Q: What does DFT-r2SCAN give for Ti-doped Σ7 (321)[-111] symmetric tilt grain boundary in fcc Cu (substitutional at a Cu site 1.8 Å from the GB plane, one solute per 0.96 nm²) (remark: this method missed its lab check)?
A: The segregation energy relative to a substitutional site in bulk Cu (negative = favorable segregation) is -0.40 eV.

Task: estimate the ωB97M-V/C-PCM//B3LYP-D4 with no outer waters result for the aqueous complexation reaction [Al(H2O)6]³⁺ + C6H5O3⁻ = [Al(C6H5O3)(H2O)4]²⁺ + 2 H2O (ligand, in any protonation state: maltolate) (remark: the same calculation in ωB97M-V/SMD missed its lab check).
Answer: log K for binding at 25 °C 34.8

Q: What does LAK on r²SCAN geometries give for an O atom (bonded to 2 In and 2 Zn; 2.70 Å from the defect) (the higher in coupling of 2 such) at interstitial H (charge -1; as a hydroxyl; nearest metals Zn at 2.2 Å, Zn at 2.3 Å, In at 2.5 Å, In at 2.6 Å and In at 2.6 Å) in amorphous indium-zinc oxide (1:3 In:Zn) (remark: such values missed their lab check; a learned potential made the glass; it may ionize in a larger cell; metals trap two of the electrons, and in HSE06 such forms are almost never as stable as charge +1; includes a lasting rearrangement of the glass)?
A: The oxygen-17 quadrupolar coupling C_Q is 3.96 MHz.

Q: What does rev-vdW-DF2 on r²SCAN+rVV10 geometries give for isolated Hf atom on a suspended pristine 1T-SnS2 monolayer (remark: the same calculation in r2SCAN+rVV10 missed its lab check; may not be converged)?
A: The adsorption energy at the most stable site, relative to the isolated atom (positive = bound) is 9.23 eV and the transition-state energy for penetration relative to the free atom is -5.55 eV.

Q: What does DFT-HSE06 give for a fluorine–hydrogen defect pair (F_O–H_i) in m-HfO2 (O site with 3 Hf ligands, mean bond length 2.08 Å, net spin moment 1 μB when the charge is +1 and 0 μB when it is 0, metastable geometry at charge 0) (remark: one charge is never the lowest (negative U); a lower electronic state was found; such values missed their lab check)?
A: The lattice relaxation energy in charge state +1, starting from the relaxed structure of charge state 0 is 0.78 eV, the S (q = +1, from the q = 0 geometry) is 21, the effective phonon energy ħΩ in charge state +1, along the +1/0 configuration coordinate is 28 meV, the lattice relaxation energy in charge state 0, starting from the relaxed structure of charge state +1 is 0.55 eV, the S (q = 0, from the q = +1 geometry) is 13 and the effective phonon energy ħΩ in charge state 0, along the +1/0 configuration coordinate is 27 meV.

Task: estimate the r²SCAN+rVV10 result for the reaction NH2* + H* → NH3(g) (recombinative desorption) at two neighbouring top atoms (Ga-NH2 and Ga-H) on (0001) surface of GaN with hydrogen coverage outside the reaction site and a single indium atom in the nearest like top-layer position not bonded to that site (three out of four top-layer atoms carry H, 1.05 nm² simulation cell) (remark: not checked against measurements).
Answer: reaction energy to the separated products 2.56 eV, ΔE(ads. products), pre-desorption reaction energy 0.92 eV and energy required to desorb the gaseous product 1.64 eV

Task: estimate the RPBE result for a single Si self-diffusion hop by the vacancy mechanism in Si2Zr (Cmcm, #63) (jump distance 3.48 Å, (Δx, Δy, Δz) = (-0.5, 0.2, 0) fractional, start: Si on 4c, d_NN(Si-Si) = 2.39 Å, end: Si on 4c, d_NN(Si-Si) = 2.60 Å) (remark: not checked against measurements).
Answer: activation barrier for the jump 1.08 eV and backward hop barrier 1.48 eV

Q: What does ωB97M-V//ωB97X-D3(BJ) give for gaseous Pd(CO)2 (name: dicarbonylpalladium)?
A: The Pd 4d character of the vertically ionized orbital is 64 %, the Pd 5s character of the vertically ionized orbital is 12 %, the C 2p character of the vertically ionized orbital is 9 %, the C 2s character of the vertically ionized orbital is 8 %, the share of the vertical-ionization hole orbital not accounted for by the isolated atoms' occupied shells is 6 % and the r_rms of the orbital vacated on vertical ionisation is 1.4 Å.

Q: What does DFT-r2SCAN give for a Zn atom (bonded to 4 O; 3.92 Å from the defect) at an O vacancy (charge 0; the missing O was bonded to 2 In and 1 Zn; nearest metals In at 1.8 Å, In at 1.8 Å, Zn at 2.9 Å, Zn at 3.4 Å and Ga at 3.6 Å) in amorphous InGaZnO4 (remark: not checked against measurements; a learned potential made the glass; with the core hole its sign may differ)?
A: The Zn 1s binding energy shift in the initial-state approximation, relative to the Zn mean in the pristine film is -0.09 eV and the initial-state chemical shift of the Zn 1s XPS binding energy from the same atom's defect-free value is -0.11 eV.

Q: What does DFT-PBEsol give for B4Mg2Ru5 (Pbam, #55) (at the r2SCAN equilibrium geometry, lattice constants ordered c < a < b)?
A: The ρ₀λ product along a (constant mean free path approximation) is 30.7 ×10⁻¹⁶ Ω m², the ρ₀λ product along b (constant mean free path approximation) is 19.1 ×10⁻¹⁶ Ω m², the resistivity–mean free path product for transport along c, constant-λ approximation is 11.3 ×10⁻¹⁶ Ω m² and the resistivity-mean free path product ρλ in the constant-λ approximation (from the orientationally averaged conductivity) is 17.3 ×10⁻¹⁶ Ω m².

Q: What does ωB97M-V/SMD//B3LYP-D4 give for the aqueous-phase hydrolysis of the Ga-N linkage by H3O⁺ in the GaCl2(H2O)-NH2 cluster representing GaN (reactants plus 3 explicit H2O, etchant conc. 1 M, hydrolysis route) (remark: this method missed its lab check; includes the metal's uptake of water; the metal may hold too few waters)?
A: The ΔE_el(separated reactants → reactant complex) is -52.3 kJ mol⁻¹, the electronic energy of the transition state relative to the separated reactants (Ga-N breaks and H transfer) is -2.0 kJ/mol and the ΔE_el(separated reactants → product complex) is -70.4 kJ mol⁻¹.

Task: estimate the harmonic transition-state theory on rev-vdW-DF2 result for the elementary step Mo(N(CH3)2)4* → Mo(CH3NCH2)(N(CH3)2)3* + H* on the Si-covered Mo(110) surface (11.4 Si atoms nm⁻²) (lateral cell area: 1.75 nm²) (remark: this method missed its lab check on clean surfaces' barriers; includes a transfer of charge that depends on the cell, and is probably overstated; may be too fast, as any rise to the separated fragments isn't counted).
Answer: log10 of the forward rate constant in s⁻¹ at 200 °C 8.0, log10 of the forward rate constant in s⁻¹ at 300 °C 8.7 and log10 of the forward rate constant in s⁻¹ at 400 °C 9.2